Computed values

an adsorbed Mo monomer on Ag(111) stretched biaxially by 1.5% was studied in PBEsol (remark: not checked against measurements), where its ΔE_hop, easy direction equals 0.037 eV.

An O atom (bonded to 1 Si at 1.57 Å and 1 La at 2.24 Å with an angle of 120°; bonded to the added La; 3.5 Å into the amorphous SiO2 from the electrode's outer plane) at La on Si's site (3.9 Å into the amorphous SiO2 from the electrode's outer plane) in a stack of amorphous SiO2 between Mo(110) electrodes with 1.8 more O per nm² was studied in r2SCAN ΔSCF (remark: atoms' shifts narrowly missed their lab check; one small model of the interface; the stack has a lower, rebuilt form; includes a wider rearrangement of the stack; atoms move off their sites; the shift's zero is unsure by a few tenths of an eV), where its O 1s core-level shift relative to the mean binding energy 3 to 5.5 Å from the metal in defect-free amorphous SiO2 equals -2.71 eV.

Within PBEsol ΔSCF on r2SCAN+rVV10 geometries, a Cl atom (bonded to Si) of intact adsorbed SiMeCl3 on Rh(111) (clean surface) (coverage 1.01 per nm²) (remark: not checked against measurements; at best metastable, as a reacted form is lower; the hole is probably overscreened in this small cell; a charge-transfer final state, so the main line may lie higher) is found to have a core-level Cl 2p3/2 binding-energy shift (relative to Cl bonded to Si in gaseous SiMeCl3, after adding the adsorbate-free surface's work function) of -0.65 eV.

The reaction Y* + TiF4(g) → [1 Ti in Y's place, with 1 F adsorbed]* + YF3(g) at a top Y atom (originally bonded to 5 O) on (111)-oriented bixbyite Y2O3 with a clean surface (1.94 nm² cell) was studied in ωB97M-V//r2SCAN+rVV10 (remark: not checked against measurements), where its reaction energy for the conversion step equals -0.60 eV.

Within HSE06 at r2SCAN's lattice, the complex formed by C on the Si site and C on the Si site in 4H-SiC (4H polytype, charge +1, C1 symmetry, local vibrational mode: the highest of 5) (remark: may lie within the host's longitudinal optical band) is found to have a harmonic frequency of 1039 cm⁻¹.

N on O's site next to N on O's site in hexagonal La2O3 [P-3m1] (charge -1, spin 1/2, on the O site with 6 La at a mean 2.73 Å and the O site with 4 La at a mean 2.39 Å, about Cs symmetry, nucleus: N with 4 La at 2.34 to 2.39 Å, part of the defect, 3.12 Å from the atom with the most spin) was studied in PBEsol on HSE06 geometries (remark: this charge is never the stable one), where its ¹⁴N Fermi contact hyperfine constant equals 3.47 MHz, its nitrogen-14 anisotropic hyperfine parameter (A∥ − a)/2 equals 6.15 MHz, its ¹⁴N quadrupole coupling constant e²qQ/h equals 1.33 MHz and its integrated spin magnetization in the atom's Voronoi volume equals 0.136 electrons.

interstitial H near the HfO2/Si(001) interface (0.2 Å into the Si from interface 1, the upper (001) face of Si against HfO2, bonded to 1 O at charge +1, bonded to 2 Hf at charge -1) was studied in HSE06 (remark: one site in one model; its depth differs with its charge), where its M_tot (spin) for charge state +1 equals 0.00 μB, its nearest-neighbor distance of the H atom, to O, charge state +1 equals 0.961 Å and its IAO atomic charge of H for the defect in charge state +1 equals 0.38 e.

Within ωB97M-V//r2SCAN+rVV10, the etch step (*N)3Si(NH2) + HCl(g) → (*N)2SiCl(NH2) + *NH (HCl breaking the Si-N back bond) on amorphous Si3N4 with 4.3 NH2 and 4.3 NH per nm² (at a site where one Si atom starts bonded to N at 1.73, N at 1.73, N at 1.79, N at 1.79 Å, 1.16 nm² cell) (remark: r2SCAN+rVV10 missed its lab check on barriers; a higher saddle may lie on the way; its edge-sharing tetrahedra may be unusually reactive; one patch of a glass that a learned potential made; one site of one small amorphous model; the saddle covers only a later part of the step; the surface is metastable, as it has a lower form) is found to have an E(TS) − E(adsorbed state) of 1.67 eV and an energy of the transition state relative to the isolated reactants of 0.41 eV.

Within RPBE//rev-vdW-DF2, O abstraction from HCOOH* forming CHOH* and O* on Mo(321) functionalized with 1.8 acac per nm² (1.67 nm² cell, acac: acetylacetonate) (remark: the layer has a lower arrangement that the search missed) is found to have an activation barrier relative to the adsorbed reactant of 1.01 eV and an Ea,rev (from separately adsorbed products) of 2.02 eV.

Within r2SCAN, 4H-SiC (P63mc) with Mg on 6.25% of the Si sites (3.0×10²¹ cm⁻³) (periodic array of neutral dopants, site beside 4 C (quasi-cubic), at the undoped r2SCAN lattice, site symmetry 3m, no spin-orbit coupling) (remark: not checked against measurements; another form is close in energy, and other methods may prefer it; the valence band edge is ill-defined) is found to have a change in energy with doping of the lowest level split from the top of the valence band, for majority spin of -0.293 eV, a spectral weight carried by the lowest level split from the top of the valence band, for majority spin of 27 %, a shift of the second-lowest majority-spin VBM-derived level upon doping of 0.074 eV and a 2nd-lowest Ev sublevel spectral weight (majority spin) of 68 %.

the loss of F from Al(CH3CH(CH2)CH3)3F* to form Al(CH3CH(CH2)CH3)3* + F* on the RuAl(110) facet with a mixed aluminum–ruthenium top layer was studied in harmonic transition-state theory on RPBE//rev-vdW-DF2, where its log10(kf/s⁻¹) at 200 °C equals 3.5, its log10(kf/s⁻¹) at 300 °C equals 5.0, its log10(kf/s⁻¹) at 400 °C equals 6.1 and its log10 of the reverse reaction rate per site in s⁻¹ at unit coverages and 300 °C equals 4.7.

Within TASK on r2SCAN geometries, 4H-SiC (space group P6₃mc) in which Tl replaces 6.25% of the C atoms (3.0×10²¹ cm⁻³) (periodic array of neutral dopants, site beside 4 Si (hexagonal), at the undoped r2SCAN lattice, site symmetry 3m, no spin-orbit coupling) (remark: not checked against measurements; the structure may be peculiar to so small a cell; another form is close in energy, and other methods may prefer it) is found to have a theoretical band centre of the Tl p gap band above the VBM of 2.18 eV, a theoretical bottom of the Tl p level in the gap, above the valence band edge of 1.50 eV, a theoretical top of the Tl p level in the gap, above the valence band edge of 2.89 eV, an occupancy of the Tl p level in the band gap of 81 % and a Tl-projected weight of the Tl p-derived gap state of 33 %.